DFT results

1. rutile TiO2 with 1 Sb for Ti and 1 N for O in 8 formula units, lowest arrangement found, stress-free, space group Imm2, the ideal rutile cell's axes a ≤ b: r2SCAN+rVV10 (remark: not checked against measurements; functionals disagree on how polar it is; undoped rutile TiO2 comes out much too soft; includes local shifts around the defects) mean Ti polar displacement ⟨u_a⟩ 0.006 Å, average polar shift of Ti in the b direction 0.006 Å, average polar shift of Ti in the c direction 0.000 Å, ionic dipole moment per unit volume from formal charges 1.2 μC cm⁻²
2. anatase TiO2 with 2 Nd for Ti and 1 O vacancy in 12 formula units, lowest arrangement found, stress-free, space group P1, the ideal anatase cell's axes a ≤ b: r2SCAN+rVV10 (remark: not checked against measurements; the anatase cell is partly reconstructed; includes local shifts around the defects) mean Ti polar displacement ⟨u_a⟩ 0.035 Å, average polar shift of Ti in the b direction 0.029 Å, average polar shift of Ti in the c direction 0.011 Å, ionic dipole moment per unit volume from formal charges 12.9 μC cm⁻²
3. perovskite SrTiO3, (111) film at +3% biaxial strain, space group Cc, pseudocubic axes a ≤ b ≤ c: DFT-PBEsol (remark: not checked against measurements; omits the quantum motion that keeps real SrTiO3 non-polar) mean Ti polar displacement ⟨u_a⟩ 0.124 Å, average polar shift of Ti in the b direction 0.099 Å, average polar shift of Ti in the c direction 0.097 Å
4. (Sc + W)-doped rutile TiO2 (8-f.u. cell, Ti sites substituted with 2 Sc and 1 W), most stable arrangement identified, unstressed, Imm2 (No. 44), ideal rutile frame with a ≤ b: DFT (LDA) (remark: not checked against measurements; undoped rutile TiO2 comes out much too soft; includes local shifts around the defects) mean Ti polar displacement ⟨u_a⟩ 0.014 Å, average polar shift of Ti in the b direction 0.014 Å, average polar shift of Ti in the c direction 0.000 Å
5. (Nb, N) co-substituted perovskite SrTiO3 (1 Nb on Ti sites and 1 N on O sites per 4 formula units), stress-free P4 cell, most stable ordering found, pseudocubic frame with a ≤ b ≤ c: r2SCAN+rVV10 (remark: not checked against measurements; functionals disagree on whether it's polar; omits the quantum motion that keeps real SrTiO3 non-polar; includes local shifts around the defects) mean Ti polar displacement ⟨u_a⟩ 0.000 Å, average polar shift of Ti in the b direction 0.000 Å, average polar shift of Ti in the c direction 0.124 Å
6. rutile polymorph of TiO2, (101) film strained 50% of the way to the lattice of SnO2, space group P1, the ideal rutile cell's axes: DFT-PBEsol (remark: not checked against measurements; undoped rutile TiO2 comes out much too soft) mean Ti polar displacement ⟨u_a⟩ 0.002 Å, average polar shift of Ti in the b direction 0.001 Å, average polar shift of Ti in the c direction 0.001 Å, ionic dipole moment per unit volume from formal charges 0.4 μC cm⁻²
7. superlattice built from repeated rutile TiO2/HfO2 (110) bilayers, 3/1 cation monolayers per period, unstressed, Pm symmetry, axes as in the undistorted rutile cell, a ≤ b: DFT-PBEsol (remark: not checked against measurements; the rutile cell can't hold a distortion that may lower it; undoped rutile TiO2 comes out much too soft) mean Ti polar displacement ⟨u_a⟩ 0.038 Å, average polar shift of Ti in the b direction 0.038 Å, average polar shift of Ti in the c direction 0.019 Å
8. superlattice built from repeated rutile TiO2/ZrO2 (100) bilayers, P2 structure, 3/3 cation layers per period, no external stress, axes as in undistorted rutile: DFT-PBEsol (remark: not checked against measurements; undoped rutile TiO2 comes out much too soft) mean Ti polar displacement ⟨u_a⟩ 0.000 Å, average polar shift of Ti in the b direction 0.000 Å, average polar shift of Ti in the c direction 0.242 Å